r2SCAN+rVV10 shifted to the HSE06 gap run on ScGdS2I2 (space group No. 25) finished: long-wavelength refractive index = 2.27, ε_∞ = 5.15, index of refraction at 589 nm = 2.42, long-wavelength refractive-index anisotropy = 0.114, birefringence (λ = 589 nm) = 0.156, ν_d = 10
r2SCAN+rVV10 shifted to the HSE06 gap run on SbBO3 (space group No. 2) finished: long-wavelength refractive index = 1.96, ε_∞ = 3.83, index of refraction at 589 nm = 2.01, long-wavelength refractive-index anisotropy = 0.151, birefringence (λ = 589 nm) = 0.179, ν_d = 26
r2SCAN+rVV10 shifted to the HSE06 gap run on NaBaSeF (space group P4/nmm) finished: long-wavelength refractive index = 1.97, ε_∞ = 3.87, index of refraction at 589 nm = 2.05, long-wavelength refractive-index anisotropy = 0.039, birefringence (λ = 589 nm) = 0.045, ν_d = 17
r2SCAN+rVV10 shifted to the HSE06 gap run on CeLa3K3Se8 (space group No. 166) finished: long-wavelength refractive index = 2.24, ε_∞ = 5.01, index of refraction at 589 nm = 2.45, long-wavelength refractive-index anisotropy = 0.200, birefringence (λ = 589 nm) = 0.327, direct-transition absorption onset at α = 1 × 10⁴ cm⁻¹ = 2.41 eV
r2SCAN+rVV10 shifted to the HSE06 gap run on gallium monotelluride (space group No. 12) finished: long-wavelength refractive index = 2.97, ε_∞ = 8.82, index of refraction at 589 nm = 3.45, long-wavelength refractive-index anisotropy = 0.242, birefringence (λ = 589 nm) = 0.245, direct-transition absorption onset at α = 1 × 10⁴ cm⁻¹ = 1.40 eV [expt.: GaTe (monoclinic, C2/m): electronic permittivity = 6.97 (in the basal plane)]
r2SCAN shifted to the HSE06 gap run on Zn2MgSrF8 (space group No. 65) finished: long-wavelength refractive index = 1.45, ε_∞ = 2.10, index of refraction at 589 nm = 1.46, long-wavelength refractive-index anisotropy = 0.029, birefringence (λ = 589 nm) = 0.030, ν_d = 97
r2SCAN+rVV10 shifted to the HSE06 gap run on LaPb6O7Cl (space group No. 12) finished: long-wavelength refractive index = 2.29, ε_∞ = 5.26, index of refraction at 589 nm = 2.42, long-wavelength refractive-index anisotropy = 0.056, birefringence (λ = 589 nm) = 0.073, ν_d = 13
r2SCAN+rVV10 shifted to the HSE06 gap run on C14H36Cd2Cl8N6 (space group No. 2) finished: long-wavelength refractive index = 1.64, ε_∞ = 2.68, index of refraction at 589 nm = 1.65, long-wavelength refractive-index anisotropy = 0.014, birefringence (λ = 589 nm) = 0.016, ν_d = 49
r2SCAN+rVV10 shifted to the HSE06 gap run on C13H14BrNO (space group No. 4) finished: long-wavelength refractive index = 1.75, ε_∞ = 3.08, index of refraction at 589 nm = 1.80, long-wavelength refractive-index anisotropy = 0.301, birefringence (λ = 589 nm) = 0.345, ν_d = 23
r2SCAN shifted to the HSE06 gap run on CmHPo (space group No. 187) finished: long-wavelength refractive index = 3.18, ε_∞ = 10.1, index of refraction at 589 nm = 3.68, long-wavelength refractive-index anisotropy = 0.204, birefringence (λ = 589 nm) = 0.231, direct-transition absorption onset at α = 1 × 10⁴ cm⁻¹ = 2.35 eV
r2SCAN shifted to the HSE06 gap + SOC run on PbLiRbCl4 (space group No. 11) finished: long-wavelength refractive index = 1.85, ε_∞ = 3.44, index of refraction at 589 nm = 1.91, long-wavelength refractive-index anisotropy = 0.076, birefringence (λ = 589 nm) = 0.083, ν_d = 22
r2SCAN shifted to the HSE06 gap run on K2Te2O7 (space group No. 74) finished: long-wavelength refractive index = 1.90, ε_∞ = 3.61, index of refraction at 589 nm = 1.96, long-wavelength refractive-index anisotropy = 0.060, birefringence (λ = 589 nm) = 0.066, direct-transition absorption onset at α = 1 × 10⁴ cm⁻¹ = 3.05 eV
r2SCAN+rVV10 shifted to the HSE06 gap run on BiSeCl (space group Pnma) finished: long-wavelength refractive index = 2.91, ε_∞ = 8.45, index of refraction at 589 nm = 3.23, long-wavelength refractive-index anisotropy = 0.234, birefringence (λ = 589 nm) = 0.302, direct-transition absorption onset at α = 1 × 10⁴ cm⁻¹ = 2.58 eV
r2SCAN+rVV10 shifted to the HSE06 gap run on GaRbS2 (space group No. 15) finished: long-wavelength refractive index = 2.05, ε_∞ = 4.21, index of refraction at 589 nm = 2.12, long-wavelength refractive-index anisotropy = 0.013, birefringence (λ = 589 nm) = 0.019, ν_d = 22
r2SCAN shifted to the HSE06 gap run on MgSn2O3 (space group Pnma) finished: long-wavelength refractive index = 2.52, ε_∞ = 6.34, index of refraction at 589 nm = 3.05, long-wavelength refractive-index anisotropy = 0.411, birefringence (λ = 589 nm) = 1.245, direct-transition absorption onset at α = 1 × 10⁴ cm⁻¹ = 2.03 eV
r2SCAN+rVV10 shifted to the HSE06 gap run on C8H8Br2N2O3 (space group No. 9) finished: long-wavelength refractive index = 1.73, ε_∞ = 2.99, index of refraction at 589 nm = 1.75, long-wavelength refractive-index anisotropy = 0.092, birefringence (λ = 589 nm) = 0.102, ν_d = 38
r2SCAN+rVV10 shifted to the HSE06 gap run on CrRbP2Se4S3 (space group No. 5) finished: long-wavelength refractive index = 2.44, ε_∞ = 5.96, index of refraction at 589 nm = 2.66, long-wavelength refractive-index anisotropy = 0.179, birefringence (λ = 589 nm) = 0.266, direct-transition absorption onset at α = 1 × 10⁴ cm⁻¹ = 2.65 eV
r2SCAN shifted to the HSE06 gap + SOC run on BiCaF5 (space group No. 15) finished: long-wavelength refractive index = 1.57, ε_∞ = 2.45, index of refraction at 589 nm = 1.59, long-wavelength refractive-index anisotropy = 0.030, birefringence (λ = 589 nm) = 0.028, ν_d = 31
r2SCAN shifted to the HSE06 gap run on sodium metathioborate (space group No. 167) finished: long-wavelength refractive index = 2.04, ε_∞ = 4.15, index of refraction at 589 nm = 2.13, long-wavelength refractive-index anisotropy = 0.375, birefringence (λ = 589 nm) = 0.440, ν_d = 15
r2SCAN+rVV10 shifted to the HSE06 gap run on C15H15AsMoO3Si (space group No. 2) finished: long-wavelength refractive index = 1.98, ε_∞ = 3.93, index of refraction at 589 nm = 2.10, long-wavelength refractive-index anisotropy = 0.112, birefringence (λ = 589 nm) = 0.123, direct-transition absorption onset at α = 1 × 10⁴ cm⁻¹ = 2.74 eV
r2SCAN shifted to the HSE06 gap run on CaAsO3 (space group No. 1) finished: long-wavelength refractive index = 1.84, ε_∞ = 3.38, index of refraction at 589 nm = 1.88, long-wavelength refractive-index anisotropy = 0.131, birefringence (λ = 589 nm) = 0.153, ν_d = 28
r2SCAN+rVV10 shifted to the HSE06 gap run on Cs5NbS4F2 (space group Amm2) finished: long-wavelength refractive index = 1.85, ε_∞ = 3.42, index of refraction at 589 nm = 1.93, long-wavelength refractive-index anisotropy = 0.015, birefringence (λ = 589 nm) = 0.016, ν_d = 14
r2SCAN+rVV10 shifted to the HSE06 gap run on Cs2Bi2ZnS5 (space group Pnma) finished: long-wavelength refractive index = 2.57, ε_∞ = 6.63, index of refraction at 589 nm = 2.83, long-wavelength refractive-index anisotropy = 0.225, birefringence (λ = 589 nm) = 0.389, direct-transition absorption onset at α = 1 × 10⁴ cm⁻¹ = 2.51 eV
r2SCAN+U shifted to the HSE06 gap run on Cr3Am(BO3)4 (space group C2) finished: long-wavelength refractive index = 1.88, ε_∞ = 3.52, index of refraction at 589 nm = 1.91, long-wavelength refractive-index anisotropy = 0.081, birefringence (λ = 589 nm) = 0.088, ν_d = 38